{"formula": "hexagonal ruthenium (Ru)", "sg": "#194", "case": "platinum on a ruthenium site at an I1-type (0001) stacking fault", "xc": "DFT-r2SCAN", "remark": "this method missed its lab check; the reference site may not be converged", "change in fault energy per 1% of sites, estimated for a dilute random solid solution [mJ/m²]": -8.5}
{"formula": "cubic gold (Au)", "sg": "#225", "case": "ruthenium replacing gold at the intrinsic stacking fault on the (111) plane", "xc": "DFT-r2SCAN", "remark": "this method missed its lab check", "change in fault energy per 1% of sites, estimated for a dilute random solid solution [mJ/m²]": 6.9}